First-principles data

We ran transition-state theory on r2SCAN+rVV10 on the reaction MoOCl4 → MoOCl4* (with its Mo=O added across a bond of the surface's Si, which opens) on a-SiO2 surface terminated by 4.1 Si-CH3 nm⁻² (1.45 nm² supercell, gas pressure 10 Pa) (remark: this method missed its lab check on sticking probabilities; an unconfirmed saddle; may include the release of crowding strain; one patch of a glass that a learned potential made; the product can fall back, so it assumes a further step that takes 1 s; the slab may have a lower form; with estimated vibrations) and found that its log10 of the net rate per site in s⁻¹, ignoring competing reactions (150 °C) is -16.4, its log10 of the net rate per site in s⁻¹, ignoring competing reactions (250 °C) is -15.8, its log10 of the net rate per site in s⁻¹, ignoring competing reactions (350 °C) is -15.4 and its log10 of the net rate per site in s⁻¹, ignoring competing reactions (450 °C) is -15.1.